| compound | space group | system | method | remark | result |
|---|---|---|---|---|---|
| IrPt2 | Immm, no. 71 | (001) plane strained biaxially by +1% | revTPSS | doubtful: the average over energy may be far from the value at the Fermi level itself, and can even change the other way | near-Fermi-level density of states (DOS, window half-width ≈ 0.2 eV) 1.710 states/eV per atom |
| FeCoB2 | I-4m2, no. 119 | - | DFT (LDA) | - | near-Fermi-level density of states (DOS, window half-width ≈ 0.2 eV) 0.590 states/eV per atom; near-E_F spin polarization -42.72 %; maximum local spin moment 1.449 μB |
| PtMg2 | Fm-3m | on the lattice of PtIn2 | DFT (LDA) | - | near-Fermi-level density of states (DOS, window half-width ≈ 0.2 eV) 0.313 states/eV per atom; average Fermi velocity 9.346 10⁵ m/s |
| gallium-I | - | -2.4% axial strain in the [010] direction | DFT-r2SCAN | - | near-Fermi-level density of states (DOS, window half-width ≈ 0.2 eV) 0.212 states/eV per atom |
| Ta2ReMoP4 | P3m1 | - | DFT (LDA) | - | near-Fermi-level density of states (DOS, window half-width ≈ 0.2 eV) 0.421 states/eV per atom |
| Zr2TiNbN4 | Pmmm, no. 47 | - | AM05 | - | near-Fermi-level density of states (DOS, window half-width ≈ 0.2 eV) 0.388 states/eV per atom |
| Sr2CoWS6 | Fm-3m, no. 225 | - | vdW-DF2 | doubtful | near-Fermi-level density of states (DOS, window half-width ≈ 0.2 eV) 0.478 states/eV per atom; near-E_F spin polarization -9.98 % |
| PbGe2SnTe5 | P3m1, no. 156 | (0001) plane strained biaxially by +1% | rev-vdW-DF2 | doubtful | near-Fermi-level density of states (DOS, window half-width ≈ 0.2 eV) 0.502 states/eV per atom |
| TaNb2P3 | I4/mmm, no. 139 | under 8 GPa | LAK | - | near-Fermi-level density of states (DOS, window half-width ≈ 0.2 eV) 0.661 states/eV per atom |
| LaAl6 | Pm-3m, no. 221 | - | DFT-r2SCAN | doubtful: the average over energy may be far from the value at the Fermi level itself, and can even change the other way | near-Fermi-level density of states (DOS, window half-width ≈ 0.2 eV) 2.125 states/eV per atom |
| In2TeS | P4/mmm, no. 123 | - | DFT (LDA) | - | near-Fermi-level density of states (DOS, window half-width ≈ 0.2 eV) 0.366 states/eV per atom; average Fermi velocity 8.910 10⁵ m/s |
| NiO | P42/mnm | - | DFT-PBEsol | - | near-Fermi-level density of states (DOS, window half-width ≈ 0.2 eV) 1.097 states/eV per atom |
| GaAlNAs | Pmc21, no. 26 | - | DFT-PBEsol | - | near-Fermi-level density of states (DOS, window half-width ≈ 0.2 eV) 0.071 states/eV per atom |
| AgAs3 | Pm-3m | - | DFT (LDA) | - | near-Fermi-level density of states (DOS, window half-width ≈ 0.2 eV) 0.636 states/eV per atom |
| PtNi3GeSi3 | Pm, no. 6 | under 8 GPa | DFT-r2SCAN | - | near-Fermi-level density of states (DOS, window half-width ≈ 0.2 eV) 0.259 states/eV per atom |
| TaNbCo6 | P4/mmm, no. 123 | under 4 GPa | DFT-r2SCAN | - | near-Fermi-level density of states (DOS, window half-width ≈ 0.2 eV) 0.856 states/eV per atom |